First-principles data

clean ZrN(100) surface with an adsorbed Nb_5 cluster, unreacted with the surface
functional: DFT (PBEsol)
remark: the same calculation in r2SCAN+rVV10 missed its lab check
energy of the heaped or upright form less the flat-lying form: 0.08 eV

a 3-atom Rh cluster on Si(111), with one CH3 on each top Si atom, unreacted with the surface
functional: DFT (PBEsol)
remark: the same calculation in r2SCAN+rVV10 missed its lab check; may include a change of the surface itself; an atom lies within the surface; the lowest form lies wholly beneath the top layer; the two forms lie at unlike depths, so it's no preference of shape; the flat form may be barely stable, or a saddle; the flat form isn't level
energy of the heaped or upright form less the flat-lying form: 9.41 eV